Calculated properties

the learned potential PET-OMATPES, at its own relaxed structure and not DFT's predicts that NiZn2Al (space group P42/mnm) has a volume in a learned potential, at its own relaxed structure of 15.00 Å³ per atom, a formation energy in a learned potential, at its own relaxed structures of -0.173 eV per atom and an energy above rivals in a learned potential, at its own relaxed structures of 183 meV per atom.
the learned potential PET-MAD, at its own relaxed structure and not DFT's gives Ga$_2$Mo$_3$N$_6$ (space group Cmcm, #63) a volume in a learned potential, at its own relaxed structure of 10.85 Å³ per atom, a formation energy in a learned potential, at its own relaxed structures of -0.480 eV per atom and an energy above rivals in a learned potential, at its own relaxed structures of 95 meV per atom.
the learned potential PET-MAD, at its own relaxed structure and not DFT's predicts that BiGaZrO5 (space group Cc) has a volume in a learned potential, at its own relaxed structure of 13.90 Å³ per atom, a formation energy in a learned potential, at its own relaxed structures of -2.409 eV per atom and an energy above rivals in a learned potential, at its own relaxed structures of 64 meV per atom.
the learned potential PET-MAD, at its own relaxed structure and not DFT's predicts that YGaO2 (space group Cmc21) has a volume in a learned potential, at its own relaxed structure of 15.01 Å³ per atom, a formation energy in a learned potential, at its own relaxed structures of -2.759 eV per atom and an energy above rivals in a learned potential, at its own relaxed structures of 133 meV per atom.